Computed values

Compound & Space group & Functional & Result \\
\hline
CuBe$_2$AlO$_4$ (copper beryllium aluminum oxide) & P-3m1 & r2SCAN+U & mass density 4.31 g/cm^3; formation energy with respect to competing phases 2 meV atom⁻¹ \\
Sc$_4$MgTiOs$_4$ intermetallic & P4/m & GGA-PBEsol & mass density 10.16 g/cm^3; total density of states (TDOS) at E$_F$ 0.60 per eV per atom \\